Simulation summary

GaMgF$_{5}$ (C222$_{1}$) by DFT-r2SCAN => bulk modulus B$_{0}$ 89 GPa
SnTl$_{4}$Se$_{3}$ (I4/mcm) by r²SCAN+rVV10 => average Bader volume per Tl atom 26.7 Å^3, average Bader volume per Sn atom 24.5 Å^3, average Bader volume per Se atom 30.3 Å^3
PaHgRbCl$_{6}$ (P$\bar{3}$1c) by r²SCAN+rVV10 => average Rb Bader charge 0.91 e, average Hg Bader charge 0.07 e, average Pa Bader charge 2.65 e, average Cl Bader charge -0.60 e
FeSrKBr$_{5}$ (C2/c) by r²SCAN+U+rVV10 => cell volume per atom 35.6 Å^3/atom